compound & space group & case & method & remark & vertical optical emission energy, conduction band to defect, charge +3 before capture [eV] & vertical absorption energy for exciting an electron from the defect at charge +2 to the conduction band [eV] \\
\hline
monoclinic hafnium(IV) oxide & P2_1/c & selenium substitutional on oxygen (SeO), at the O site with 3 Hf neighbors (average distance 2.08 Å), spin moment 1 μB in the +3 charge state and 0 μB in the +2 charge state & HISS & it has rearranged away from the named sites; one charge is never the lowest (negative U); such values missed their lab check & 3.67 & 6.15 \\